Q: What does rev-vdW-DF2 give for HCl adsorbed on CoAl(110) exposing both Al and Co atoms?
A: The length of the Cl–H bond in the adsorbed state is 1.33 Å.

Task: estimate the rev-vdW-DF2 result for adsorbed HCl on CoSi(100) (mixed Co/Si termination, Cl precoverage 8.5 nm⁻²) (1.17 nm² cell) (remark: the surface itself rearranges).
Answer: length of the Cl–H bond in the adsorbed state 1.30 Å